Calculated properties

S on In's site in InSbS3 in Pnma was studied in r²SCAN+rVV10 with HSE06 band edges, where its emission bandwidth at room temperature for hole capture by a center of charge 0 equals 0.48 eV.